Compound & System & Method & Remark & Minimum Al–O bond length [Å] & Maximum Al–O bond length [Å] \\
\hline
clean amorphous Al2O3 surface & surface Al atom (bonded to 5 O; 2.4 Å below the adsorbate-free surface's top heavy atom) beside reacted acetylacetone (enol) (split into C5H7O2 (on Al) and H (on O)), at a coverage of 0.90/nm² & r2SCAN+rVV10 & one small patch, and a learned potential made the glass; other products may be lower & 1.80 & 1.91 \\